GGA-PBEsol predicts that Sn_{Bi} in bismuth iron oxide (BiFeO3) (R-3, no. 148) (on 1 of 8 sublattice sites) has a unit-cell parameter a of 5.187 Å, a c of 18.13 Å, a ⟨dNN⟩ (dopant site, 3-fold coordination) of 2.083 Å and a volumetric strain based on volume per atom of -1.085 %.
r²SCAN gives Co2WSi3 (P-4m2, no. 115) a unit-cell parameter a of 3.846 Å and a c of 5.433 Å.
r2SCAN+D3(BJ) gives SiBiSe3 (R-3, no. 148) a unit-cell parameter a of 6.794 Å and a c of 20.50 Å.
r²SCAN predicts that CdTiAlGa (Pmm2, no. 25) has a unit-cell parameter a of 3.961 Å, a b of 4.105 Å, a c of 8.217 Å, a theoretical density of 6.388 g cm⁻³, a mean distance to the closest neighbouring atom of 2.839 Å and an average nearest-neighbor distance around Cd (CN = 12) of 2.870 Å.
GGA-PBEsol gives Pt7Ni4 (P-1, no. 2) a unit-cell parameter a of 4.603 Å, a b of 4.662 Å, a c of 7.074 Å, a theoretical density of 17.84 g cm⁻³, a mean distance to the closest neighbouring atom of 2.628 Å and a shortest interatomic distance of 2.613 Å.
r²SCAN gives HfNb7Al2C6 (P3m1, no. 156) a unit-cell parameter a of 3.153 Å and a c of 24.41 Å.
r²SCAN predicts that Ru2Si (C2/m, no. 12) has a unit-cell parameter a of 10.11 Å, a b of 2.833 Å and a c of 5.632 Å.
r²SCAN gives Ge7C (Imm2) a unit-cell parameter a of 3.822 Å, a b of 25.06 Å and a c of 6.615 Å.
r²SCAN gives InAl5PAs5 (Cm, no. 8) a unit-cell parameter a of 17.60 Å, a b of 4.042 Å, a c of 8.072 Å, a theoretical density of 3.894 g cm⁻³, a mean distance to the closest neighbouring atom of 2.440 Å and a lattice angle β of the conventional cell of 103.3 °.
r²SCAN predicts that Al_{Mn} in α-PbO2-type manganous fluoride (on 1 of 8 sublattice sites) has a unit-cell parameter a of 4.861 Å, a b of 5.784 Å, a c of 5.384 Å, a ⟨dNN⟩ (dopant site, 6-fold coordination) of 1.833 Å and a volumetric strain based on volume per atom of -1.113 %.
r²SCAN predicts that Y2PdAuAl4 (Pm, no. 6) has a unit-cell parameter a of 4.358 Å, a b of 6.833 Å, a c of 5.572 Å, a theoretical density of 6.404 g cm⁻³, a mean distance to the closest neighbouring atom of 2.683 Å and an average nearest-neighbor distance around Pd (CN = 9) of 2.768 Å.
r²SCAN gives Zr_{Ti} (site 3 of 4) in Ti5Nb3CN7 (Cm, no. 8) (on 1 of 10 sublattice sites) a unit-cell parameter a of 6.117 Å, a b of 8.686 Å, a c of 6.158 Å, a ⟨dNN⟩ (dopant site, 6-fold coordination) of 2.222 Å and a volumetric strain based on volume per atom of 1.698 %.
r²SCAN gives B_{C} (site 1 of 3) in Zr6C5 (C2/m, no. 12) (on 1 of 15 sublattice sites) a unit-cell parameter a of 5.795 Å, a b of 10.04 Å, a c of 5.802 Å, a ⟨dNN⟩ (dopant site, 6-fold coordination) of 2.378 Å and a volumetric strain based on volume per atom of 0.724 %.
r²SCAN gives Mg_{Zn} (site 1 of 2) in Cd2Zn3O5 (R-3m, no. 166) (on 1 of 12 sublattice sites) a unit-cell parameter a of 3.126 Å, a c of 38.87 Å, a ⟨dNN⟩ (dopant site, 6-fold coordination) of 2.144 Å and a volumetric strain based on volume per atom of -0.126 %.
r²SCAN gives Mg_{Cu} in Ag2CuSbTe4 (I-42m, no. 121) (on 1 of 5 sublattice sites) a unit-cell parameter a of 6.288 Å, a c of 12.91 Å, a ⟨dNN⟩ (dopant site, 4-fold coordination) of 2.818 Å and a volumetric strain based on volume per atom of 1.848 %.
In experiments on Li2CdSiS4 (orthorhombic, Pmn21), the density is 2.88 g/cm³ (X-ray density). HSE predicts that Li2CdSiS4 (I-4, no. 82) has a unit-cell parameter a of 5.617 Å, a c of 10.58 Å, a theoretical density of 2.812 g cm⁻³, a mean distance to the closest neighbouring atom of 2.264 Å and a shortest interatomic distance of 2.132 Å.